Crystal & Symmetry & System & Functional & Remark & Smallest-magnitude principal component of the indium-115 hyperfine interaction [MHz] & A(¹¹⁵In) principal value (second largest in magnitude) [MHz] & Largest-magnitude principal value of the ¹¹⁵In hyperfine tensor [MHz] \\
\hline
monoclinic IGZO (InGaZnO$_{4}$) & #10 & Zn vacancy neighboring substitutional W on the In site, Ga and Zn ordered in rows, charge 0, spin 1/2, on the In site with 6 O at a mean 2.19 Å, about C1 symmetry, nucleus: In with 6 O at 2.16 to 2.21 Å, 3.48 Å from the atom with the most spin & HSE06 & sensitive to the k-mesh; rough, as it's sensitive to the k-mesh; the isotropic part lacks core polarization & 112 & 112 & 117 \\
bixbyite indium oxide & - & substitutional Si on the In site neighboring substitutional Mg on the In site, charge +1, spin 1/2, on the In site with 6 O at a mean 2.18 Å and the In site with 6 O at a mean 2.19 Å, about C1 symmetry, nucleus: In with 6 O at 2.13 to 2.23 Å, 4.76 Å from the atom with the most spin & HSE06 & a lower, rearranged state exists; the isotropic part lacks core polarization & -12.5 & -16.0 & -16.1 \\
indium phosphide (InP) & - & substitutional Na on the In site, charge -1, spin 1/2, about C3v symmetry, nucleus: In with 4 P at 2.55 to 2.56 Å, 4.52 Å from the atom with the most spin, mean of 3 alike & HSE06 & the isotropic part lacks core polarization & -14.6 & -14.9 & -16.0 \\
silicon (Si) & - & substitutional In dopant neighboring a substitutional Au dopant, charge -1, spin 1/2, about Cs symmetry, nucleus: In with 3 Si at 2.53 to 2.54 Å and 1 Au at 2.74 Å, part of the defect, 3.84 Å from the atom with the most spin & HSE06 & the isotropic part lacks core polarization & -42.8 & -54.0 & -63.1 \\